{"compound": "Al2AgTi", "space_group": "I-4m2, No. 119", "system": "neutral Al antisite on the Ag site (AlAg), 36 atoms per supercell, pure elements as reference", "method": "LDA", "remark": "doubtful: it includes the strain energy of another functional's geometry", "defect formation energy [eV]": -0.82}
{"compound": "Zr3Se4", "system": "film, in (001) orientation,, ca. 12 Å thick", "method": "PBEsol", "lattice constant a [Å]": 3.601, "lattice constant b [Å]": 14.46, "mean distance to the nearest neighbour [Å]": 2.600, "height between the outermost atoms [Å]": 10.96}
{"compound": "MgLaSn", "space_group": "P63/mmc", "method": "optB88-vdW", "density of states within about 0.4 eV of the Fermi level [states/eV per atom]": 0.582}
{"compound": "SnIrSe4", "space_group": "C2/m, No. 12", "system": "isolated sheet, layer count 4", "method": "rVV10", "cleavage energy [J/m²]": 0.50}
{"compound": "Pd2PtLa2", "space_group": "Immm, No. 71", "system": "(001)-oriented surface, 8.0 Å thick", "method": "r²SCAN+rVV10", "work function [eV]": 2.31}
{"compound": "VCr", "space_group": "Fd-3m", "system": "(111) surface, 10.0 Å film", "method": "PBEsol", "work function [eV]": 4.14}
{"compound": "BaAgTeF", "space_group": "P4/nmm", "system": "Mn substituting for Ag, 1 in 8", "method": "PBEsol", "net spin moment of the cell [μB]": 4.068, "largest spin moment on one atom [μB]": 3.756}
{"compound": "SnAgNb4C2", "space_group": "P-6m2, No. 187", "method": "PBEsol", "energy of formation [eV per atom]": -0.41}
{"compound": "Al2Ni2Co", "space_group": "I4/mmm, No. 139", "method": "MACE-MPA-0 (machine-learned potential)", "energy of formation [eV per atom]": -0.49}
{"compound": "CuNaRbAs", "space_group": "P21/m, No. 11", "system": "neutral As vacancy (VAs), 32 atoms per supercell, pure elements as reference", "method": "N12", "defect formation energy [eV]": 2.93}
{"compound": "PdV2", "space_group": "Fd-3m, No. 227", "system": "neutral H interstitial (H_i), 24 atoms per supercell", "method": "optB88-vdW", "density of states within about 0.4 eV of the Fermi level [states/eV per atom]": 0.915}
{"compound": "Li2NaSb", "space_group": "Fm-3m, No. 225", "system": "neutral Na antisite on the Li site (NaLi), 32 atoms per supercell, pure elements as reference", "method": "MACE-MPA-0 (machine-learned potential)", "defect formation energy [eV]": 0.54}
{"compound": "In4Ga4As7Sb", "space_group": "Pm", "system": "neutral Ga vacancy (site 1 of 4), 32-atom cell", "method": "HSE06", "calculated gap between filled and empty levels [eV]": 0.000}
{"compound": "Bi2MgTe4", "space_group": "R-3m, No. 166", "system": "isolated sheet, 1-layer", "method": "HISS", "calculated band gap [eV]": 1.81}
{"compound": "ScMnSi", "space_group": "P4/nmm", "system": "(001) surface, 13.3 Å film", "method": "HSE06", "remark": "doubtful: it includes the strain energy of another functional's geometry", "surface energy [J/m²]": 1.28}
{"compound": "RhMoTi3", "space_group": "Cmcm, No. 63", "system": "(001)-oriented surface, 6.6 Å thick", "method": "HSE12s", "density of states within about 0.2 eV of the Fermi level [states/eV per atom]": 0.658}